Computed values

In2Ga2Te3S3 (space group Cm) / r2SCAN+D3(BJ) / avg. NN distance (S) 2.358 Å / avg. NN distance (Te) 2.591 Å
BaS2 (space group C2/c, #15) / PBEsol / avg. NN distance (S) 2.114 Å
ordered Li2SiSe2.5S0.5 (space group Cm, #8) / PBEsol / avg. NN distance (S) 2.200 Å / avg. NN distance (Se) 2.246 Å
Hf2TeS3Cl4 (space group Cm, #8) / r2SCAN+D3(BJ) / avg. NN distance (S) 2.169 Å / avg. NN distance (Te) 2.387 Å
K2Sn4SeS7 (space group P1) / HSE06 / avg. NN distance (S) 2.378 Å
ordered InGaTe0.5S2.5 (space group Cm, #8) / r2SCAN+D3(BJ) / avg. NN distance (S) 2.289 Å / avg. NN distance (Te) 2.575 Å
BeAg2SnTe2S2 (space group C2, #5) / HSE06 / avg. NN distance (S) 2.094 Å / avg. NN distance (Te) 2.466 Å
Na8Mo2N4SO3 (space group P1, #1) / HSE06 / avg. NN distance (S) 2.326 Å
Li2H6SO3 (space group Amm2, #38) / HSE06+D3 / avg. NN distance (S) 2.080 Å
KSn2S4 (space group Cm, #8) / HSE06 / avg. NN distance (S) 2.382 Å
ZrTeS2 (space group Pm, #6) / r2SCAN+D3(BJ) / avg. NN distance (S) 2.349 Å / avg. NN distance (Te) 2.771 Å
ordered Cs3PSe2.5S0.5 (space group Cm, #8) / HSE06 / avg. NN distance (S) 2.087 Å / avg. NN distance (Se) 2.271 Å
SbS2 (space group C2/m, #12) / HSE06+D3 / avg. NN distance (S) 2.248 Å
ordered Sn0.5Ge0.5Se0.125S0.375Te0.5 (space group Cm, #8) / r2SCAN+rVV10 / avg. NN distance (S) 2.477 Å / avg. NN distance (Se) 2.520 Å
K2SrZn2Se2S2 (space group Cm) / HSE06 / avg. NN distance (S) 2.363 Å / avg. NN distance (Se) 2.472 Å
Sb2AsTeS (space group C2/m) / r2SCAN+D3(BJ) / avg. NN distance (S) 2.432 Å / avg. NN distance (Te) 2.819 Å
Rb2CaZn2S4 (space group C2/m, #12) / HSE06 / avg. NN distance (S) 2.354 Å
Al2Si2S3O3 (space group P1, #1) / HSE06 / avg. NN distance (S) 2.147 Å
ordered ZrTe2.5S0.5 (space group Pm, #6) / r2SCAN+D3(BJ) / avg. NN distance (S) 2.440 Å / avg. NN distance (Te) 2.811 Å
WS2O (space group Cmme, #67) / r2SCAN / avg. NN distance (S) 2.230 Å
CaLa2RhS2O4 (space group P-1, #2) / r2SCAN / avg. NN distance (S) 2.361 Å
Cd2Ga8Sb8TeS (space group Pm) / r2SCAN / avg. NN distance (S) 2.334 Å / avg. NN distance (Te) 2.620 Å
HfS2Cl2 (space group C2/m, #12) / r2SCAN+D3(BJ) / avg. NN distance (S) 2.060 Å